Computed values

| formula | space group | case | functional | proportion of the equilibrium crystal habit covered by {001} faces [%] |
|---|---|---|---|---|
| Ni2Li2B | Immm, #71 | - | DFT-r2SCAN | 30 |
| MgHg2ZnS4 | I-42m | face: (0 0 1) | r2SCAN+rVV10 | 20 |
| IrBa4 | I41/amd, #141 | - | r2SCAN+rVV10 | 1 |
| Nb5Ge3 | I4/mcm, #140 | face: (0 0 1) | DFT-r2SCAN | 2 |
| cadmium silicon arsenide (CdSiAs2) | P-4m2, #115 | face: (0 0 1) | r2SCAN+rVV10 | 3 |
| Lu4Te5 | P-1, #2 | - | DFT-r2SCAN | 0.0 |
| Na2BaCrO5 | I4/mcm | face: (0 0 1) | DFT-r2SCAN | 22 |
| Ga6CuCa | P4/mmm, #123 | - | r2SCAN+rVV10 | 5 |
| ZnPtPd4I | P4/mmm, #123 | face: (0 0 1) | DFT-r2SCAN | 51 |
| NiZn2Mg5O8 | P4/mmm, #123 | face: (0 0 1) | r2SCAN+U | 35 |
| Bi2MoWTi4 | P4/mmm, #123 | face: (0 0 1) | DFT-r2SCAN | 44 |
| Os4Ho5Ge10 | P4/mbm, #127 | - | DFT-r2SCAN | 1 |
| Rh5Ru4 | I4/mmm, #139 | - | DFT-r2SCAN | 3 |
| Re2BaP2 | I4/mmm, #139 | face: (0 0 1) | DFT-r2SCAN | 31 |
| Hf2ScNa2As3S2 | I4/mmm, #139 | face: (0 0 1) | DFT-r2SCAN | 54 |
| In2CdGeN4 | I-42m, #121 | - | DFT-r2SCAN | 0.0 |
| HfBa2O4 | I4/mmm, #139 | face: (0 0 1) | DFT-r2SCAN | 44 |
| Ac5NaSe8 | I-4, #82 | - | r2SCAN+rVV10 | 5 |
| Hg2Rh4Sc3H | I4/mmm, #139 | face: (0 0 1) | DFT-r2SCAN | 59 |
| Ru2KS2 | I4/mmm, #139 | face: (0 0 1) | DFT-r2SCAN | 39 |
| Ba2Nd2Cd2H | P-4m2 | - | r2SCAN+rVV10 | 44 |
| Hf5H4S2 | I4/mmm, #139 | face: (0 0 1) | DFT-r2SCAN | 78 |
| lithium aluminum telluride (LiAlTe2) | P-4m2, #115 | face: (0 0 1) | r2SCAN+rVV10 | 11 |
| CaNi3O7 | R-3 | face: (0 0 1) | r2SCAN+U+rVV10 | 43 |